MnN2Se2 (P-3m1), +3% biaxial strain in the (0001) plane, other dimensions held; r2SCAN+rVV10; mean nearest-neighbor separation: 1.945 angstrom; shortest center-to-vertex distance in the N coordination polyhedron: 1.108 angstrom; maximum distance from N to its first-shell neighbors: 1.108 angstrom
TaC (P-62m), -3% biaxial strain in the (10-10) plane, other dimensions held; r²SCAN; mean nearest-neighbor separation: 2.122 angstrom; shortest center-to-vertex distance in the C coordination polyhedron: 2.106 angstrom; maximum distance from C to its first-shell neighbors: 2.163 angstrom